DFT results

DFT-r2SCAN predicts that the TaAlPb$_2$O$_6$ (110) surface (space group Fm$\bar{3}$m) has a specific surface energy of 1.1 J m⁻². r2SCAN+rVV10 predicts that the half-Heusler FeTaSb (110) surface (no spin) has a specific surface energy of 2.5 J m⁻². DFT-r2SCAN predicts that the Zn$_4$MgO$_5$ (100) surface (space group Pna2$_1$) has a specific surface energy of 1.2 J m⁻². DFT-r2SCAN predicts that the In$_4$IrSr (001) surface (space group Pmma) has a specific surface energy of 0.8 J m⁻². r2SCAN+rVV10 predicts that the PrKSe$_2$ (10$\bar{1}$7) surface (space group R$\bar{3}$m) has a specific surface energy of 0.5 J m⁻². r2SCAN+rVV10 gives the Nb$_2$S (001) surface (space group P4/nmm) a specific surface energy of 0.3 J m⁻². DFT-r2SCAN predicts that the Mo$_3$Ge$_2$Si$_4$ (011) surface (space group Immm) has a specific surface energy of 2.0 J m⁻². DFT-r2SCAN predicts that the Ti$_9$O$_2$N$_4$ (10$\bar{1}$2) surface (space group P$\bar{3}$c1) has a specific surface energy of 2.2 J m⁻².